Computed values

At the HSE06 with spin-orbit coupling where it matters, at 300 K level, Cd<sub>4</sub>TeS<sub>3</sub> (P-43m, cubic) shows a HSE06 density-of-states hole mass m<sub>dh</sub> of 1.20 m_e.
At the HSE06 with spin-orbit coupling where it matters, at 300 K level, BaCdAsF (P4/nmm, tetragonal) shows a HSE06 density-of-states hole mass m<sub>dh</sub> of 1.04 m_e.